## MnV2O4 (I41/amd), In substituting for Mn, 1 in 4
DFT-r2SCAN results
remark: not the ground state
average DOS within approximately ±0.4 eV of the Fermi level: 0.422 states/eV per atom
spin polarisation near the Fermi level: 99.81 %
total magnetization of the cell: 32 μB
maximum site-projected spin moment: 4.166 μB

## Cu2SiSe4 (I-42m)
DFT (LDA) results
average DOS within approximately ±0.4 eV of the Fermi level: 0.678 states/eV per atom

## SrPdAg4 (F-43m)
TPSS results
remark: doubtful: the average over energy may be far from the value at the Fermi level itself, and can even change the other way
average DOS within approximately ±0.4 eV of the Fermi level: 0.302 states/eV per atom

## BaMoO3 (R-3m), Ce_Ba, 1 in every 7 substituted
DFT-HSE06 results
average DOS within approximately ±0.4 eV of the Fermi level: 0.384 states/eV per atom

## Sc3Cu4Sn2 (P31m)
OFR2 results
average DOS within approximately ±0.4 eV of the Fermi level: 0.569 states/eV per atom

## L11 PtCu, Ag_Pt, 1 in every 16 substituted
r2SCAN+SOC results
average DOS within approximately ±0.4 eV of the Fermi level: 0.459 states/eV per atom

## V3Sn (P4/mmm), As_Sn, 1 in every 8 substituted
r2SCAN+SOC results
average DOS within approximately ±0.4 eV of the Fermi level: 0.851 states/eV per atom

## SrYPb6 (Fm-3m), Sr_Pb (q = 0), 32 atoms/cell
HLE17 results
average DOS within approximately ±0.4 eV of the Fermi level: 0.493 states/eV per atom

## Mg3Sc4Ru (P4/mmm)
DFT-PBEsol results
average DOS within approximately ±0.4 eV of the Fermi level: 0.862 states/eV per atom

## TiMo2 (I4/mmm)
r2SCAN+SOC results
average DOS within approximately ±0.4 eV of the Fermi level: 0.861 states/eV per atom

## ordered In0.75Ga0.25Bi (P-43m), Si_Ga, 1 in every 4 substituted
DFT-PBEsol results
average DOS within approximately ±0.4 eV of the Fermi level: 0.520 states/eV per atom

## TiNb4WC4 (P-1), V_Nb (q = 0) (site 2 of 2), 30 atoms/cell
r2SCAN+SOC results
average DOS within approximately ±0.4 eV of the Fermi level: 0.372 states/eV per atom

## Zr4CuC2N (R-3m)
BEEF-vdW results
average DOS within approximately ±0.4 eV of the Fermi level: 0.522 states/eV per atom

## Sc4PdAu2Ga (R-3m), Zn_Ga, 1 in every 4 substituted
r2SCAN+SOC results
average DOS within approximately ±0.4 eV of the Fermi level: 0.633 states/eV per atom

## SnPt4Se10 (P-3m1), Se_Pt (q = 0) (site 2 of 2), 45 atoms/cell
rev-vdW-DF2 results
average DOS within approximately ±0.4 eV of the Fermi level: 0.189 states/eV per atom

## MgSn2 (P-62m), In_Mg, 1 in every 12 substituted
AM05 results
average DOS within approximately ±0.4 eV of the Fermi level: 0.496 states/eV per atom

## Nb2Ru3In (P4/mmm)
DFT-PBEsol results
average DOS within approximately ±0.4 eV of the Fermi level: 0.875 states/eV per atom

## Co3Al2Si (P4/mmm)
HISS results
average DOS within approximately ±0.4 eV of the Fermi level: 0.241 states/eV per atom
spin polarisation near the Fermi level: -2.70 %
maximum site-projected spin moment: 1.036 μB

## LaPdGa2Si (C2)
MS-B86bl results
average DOS within approximately ±0.4 eV of the Fermi level: 0.274 states/eV per atom

## Co3PtAl4 (P4/mmm), Zn_Al, 1 in every 16 substituted
HISS results
average DOS within approximately ±0.4 eV of the Fermi level: 0.243 states/eV per atom

## PdGeSe4 (P-1), As substituting for Ge, 1 in 6
HISS results
average DOS within approximately ±0.4 eV of the Fermi level: 0.175 states/eV per atom

## Sr3ZrFe2O9 (P-3m1), Rh substituting for Fe, 1 in 6
DFT (LDA) results
average DOS within approximately ±0.4 eV of the Fermi level: 0.259 states/eV per atom
spin polarisation near the Fermi level: -15.64 %
total magnetization of the cell: 17.69 μB
maximum site-projected spin moment: 3.094 μB

## delta′-niobium(III) nitride (P6_3/mmc), B_N, 1 in every 18 substituted
r2SCAN+D3(BJ) results
average DOS within approximately ±0.4 eV of the Fermi level: 0.252 states/eV per atom

## In11SnSe12 (Cm)
rMS-RPBEl results
average DOS within approximately ±0.4 eV of the Fermi level: 0.167 states/eV per atom

## Sc4VRu5 (P4/mmm), Sc_Ru (q = 0) (site 2 of 3), 40 atoms/cell
HSE12 results
average DOS within approximately ±0.4 eV of the Fermi level: 0.379 states/eV per atom

## MnPd5Bi (P4/mmm), Mn_Bi (q = 0), 28 atoms/cell
DFT-r2SCAN results
average DOS within approximately ±0.4 eV of the Fermi level: 0.517 states/eV per atom
spin polarisation near the Fermi level: 3.34 %
total magnetization of the cell: 23.19 μB
maximum site-projected spin moment: 4.410 μB

## Hf6PtBi (Pm-3), Bi_Hf (q = 0), 32 atoms/cell
DFT-PBEsol results
average DOS within approximately ±0.4 eV of the Fermi level: 0.827 states/eV per atom

## Ni2AuCu (I-4m2), neutral Au-on-Ni antisite (site 1 of 2), 32-atom cell
r2SCAN+rVV10 results
average DOS within approximately ±0.4 eV of the Fermi level: 0.825 states/eV per atom
spin polarisation near the Fermi level: -59.87 %
total magnetization of the cell: 8.697 μB
maximum site-projected spin moment: 0.735 μB

## Sc6RhAs2 (P31m), Ti_Sc (12-fold site), 1 in every 18 substituted
AM05 results
average DOS within approximately ±0.4 eV of the Fermi level: 1.129 states/eV per atom

## Ti6CSb2 (P-62m)
DFT-PBEsol results
average DOS within approximately ±0.4 eV of the Fermi level: 0.877 states/eV per atom

## ZnCdW2Se8 (P2)
DFT-r2SCAN results
average DOS within approximately ±0.4 eV of the Fermi level: 0.354 states/eV per atom
energy relative to the composition-weighted average of ZnWSe4 and CdWSe4 in their Pnc2 forms: 3.232 meV atom⁻¹

## Pt5PdGe2Si (Cm), V_Pt (q = 0) (site 2 of 3), 27 atoms/cell
N12 results
average DOS within approximately ±0.4 eV of the Fermi level: 0.252 states/eV per atom